First-principles data

* Mg5Au4Ga (P4/mmm): r2SCAN meta-GGA real part of the dielectric function at 633 nm -30, imaginary relative permittivity (2nk) at 633 nm 12
* KUO(PO₄) (C2/c): r2SCAN+U electron mass parallel to the c-axis 2.6 m₀, electron m* (∥ b) 27 m₀
* FeCo₂ (Cmcm): r2SCAN meta-GGA (remark: metallic, and in good metals electrons carry most of the heat) ratio of bulk modulus to shear modulus 1.83, speed of sound (longitudinal) 6.36 km/s, transverse elastic wave velocity v_t 3.58 km/s, mean sound velocity v_m 3.98 km/s, Θ_D 529 K, minimum lattice thermal conductivity κ_min 1.5 W m-1 K-1
* BaAu2Zn5 (Immm): r2SCAN meta-GGA K_0 65 GPa
* Ba₃AuSn₃ (C2/m): r2SCAN meta-GGA formation energy from the elements -0.80 eV/atom
* C₈H₁₂FN₇O₃ (P1̄): r2SCAN+rVV10 occupation n_2p per N atom 3.9, band center ε_2p − E_VBM of occupied N states -5.39 eV, occupation n_2p per F atom 5.2, band center ε_2p − E_VBM of occupied F states -6.58 eV
* CrNiSb₂ (P3̄m1): r2SCAN meta-GGA ε″ (interband, 3 eV) 12, ε″ (interband, 5 eV) 8.9
* K₃IrO₅ (P3₁21): r2SCAN meta-GGA mean atoms-in-molecules (AIM) basin volume for K 19.5 Å3, mean atoms-in-molecules (AIM) basin volume for Ir 12.5 Å3, mean atoms-in-molecules (AIM) basin volume for O 16.9 Å3
* TiVCAs (P6̄m2): r2SCAN meta-GGA occupation n_4s per As atom 1.6, band center ε_4s − E_F of occupied As states -11.56 eV, occupation n_4p per As atom 3.7, band center ε_4p − E_F of occupied As states -3.75 eV
* K2PaSi3O9 (P63/m): r2SCAN meta-GGA main component V_zz of the EFG tensor at K 2.62 ×10²¹ V/m², K quadrupolar asymmetry parameter η_Q 0.00, magnitude of the K quadrupole coupling constant 3.82 MHz, highest zero-field quadrupole resonance frequency of the K nuclei 1.91 MHz, main component V_zz of the EFG tensor at Si 2.99 ×10²¹ V/m², Si quadrupolar asymmetry parameter η_Q 0.92
* Bi6RuO12 (P-1): r2SCAN meta-GGA stiffness coefficient c44 34.7 GPa, stiffness coefficient c55 25.2 GPa, stiffness coefficient c66 28.0 GPa, stiffness coefficient c14 8.3 GPa, stiffness coefficient c15 -1.3 GPa, stiffness coefficient c16 6.8 GPa
* S₂Br₂ (Aea2): r2SCAN+rVV10 formation energy from the elements -0.05 eV/atom
* Tl₂SiSe₂S (C2/m): r2SCAN+rVV10 splitting of the top two valence bands 0.02 eV
* Ti₂CSb (R3̄m): r2SCAN meta-GGA width of the hyperbolic region 0.00 eV, avg. Im ε_inter for λ from 800 to 2500 nm 29
* La₂Pd₄GeSb₃ (P4̄m2): r2SCAN meta-GGA real part of the dielectric function at 633 nm 1.9, imaginary relative permittivity (2nk) at 633 nm 16
* LaTiTaO₆ (C2): r2SCAN meta-GGA main component V_zz of the EFG tensor at Ti -2.37 ×10²¹ V/m², Ti quadrupolar asymmetry parameter η_Q 0.58, magnitude of the Ti quadrupole coupling constant 14.1 MHz, highest zero-field quadrupole resonance frequency of the Ti nuclei 2.92 MHz, main component V_zz of the EFG tensor at Ta 11.4 ×10²¹ V/m², Ta quadrupolar asymmetry parameter η_Q 0.82
* BaIr4In2Ge4 (I-42m): r2SCAN meta-GGA convex hull distance ΔE_hull 0.0 meV atom⁻¹, energy of cohesion 5.15 eV/atom, density ρ 10.98 g/cm³, formation energy per atom including spin-orbit coupling -0.507 eV/atom
* Hf₂Rh₂BiSb (Pm): r2SCAN meta-GGA m_h* along b 0.43 m₀, effective mass of holes at 9° to the bc-plane normal 0.47 m₀, hole effective mass at 9 degrees from the crystallographic c direction 0.54 m₀
* Ti₆RhSe₂ (P6̄2m): r2SCAN meta-GGA real part of the dielectric function at 633 nm -4.9, imaginary relative permittivity (2nk) at 633 nm 28
* Ba6AuGa2N (P21/c): r2SCAN meta-GGA occupation n_5p per Ba atom 6.0, band center ε_5p − E_F of occupied Ba states -14.08 eV, occupation n_5d per Au atom 9.9, band center ε_5d − E_F of occupied Au states -4.88 eV, occupation n_4s per Ga atom 1.7, band center ε_4s − E_F of occupied Ga states -5.38 eV
* Sr₃Ca₂Ag₄ (C2/m): r2SCAN meta-GGA R at λ = 450 nm 64 %, R at λ = 550 nm 66 %, R at λ = 633 nm 69 %, R at λ = 650 nm 70 %
* ordered GeSe₀.₈S₀.₂ (C2/m): r2SCAN meta-GGA stiffness coefficient c46 -18.7 GPa
* SrMgIn2Ga (I-4m2): r2SCAN meta-GGA ε″ (interband, 3 eV) 17, ε″ (interband, 5 eV) 4.0
* Hf4Fe4Ge7 (I4/mmm): r2SCAN meta-GGA (remark: metallic, and in good metals electrons carry most of the heat) ratio of bulk modulus to shear modulus 1.55, speed of sound (longitudinal) 5.00 km/s, transverse elastic wave velocity v_t 2.94 km/s, mean sound velocity v_m 3.26 km/s, Θ_D 391 K, minimum lattice thermal conductivity κ_min 0.98 W m-1 K-1
* Rb₂Ce₂PaSe₆ (C2/m): r2SCAN+rVV10 absolute local spin moment on Ce including SOC 1.00 μ_B, absolute local spin moment on Pa including SOC 0.86 μ_B, net spin magnetic moment including spin–orbit interaction 2.91 μB per formula unit
* NiRhPdAl (F4̄3m): r2SCAN meta-GGA highest spin moment in any atom-centred sphere 0.88 μ_B
* Cs₂LiTaSe₄ (Fddd): r2SCAN+rVV10 main component V_zz of the EFG tensor at Se 1.42 ×10²¹ V/m², Se quadrupolar asymmetry parameter η_Q 0.42
* ScAu (Cmcm): r2SCAN meta-GGA width of the hyperbolic region 0.00 eV, avg. Im ε_inter for λ from 800 to 2500 nm 42
* Zn2MnF6 (R3): r2SCAN+U in-plane (ab) hole effective mass 5.5 m₀, effective mass of holes in the c direction 5.1 m₀
* TlMnZrTe₃ (Cmcm): r2SCAN+rVV10 DOS(E_F) (with SOC) 0.35 per eV per atom
* Ba₂VS₃F₂ (Pnma): r2SCAN meta-GGA a-axis electron effective mass 4.2 m₀, electron mass parallel to the c-axis 12 m₀
* Ti₃Bi (Cmcm): r2SCAN meta-GGA main component V_zz of the EFG tensor at Bi 5.89 ×10²¹ V/m², Bi quadrupolar asymmetry parameter η_Q 0.32, magnitude of the Bi quadrupole coupling constant 60.1 MHz, highest zero-field quadrupole resonance frequency of the Bi nuclei 9.93 MHz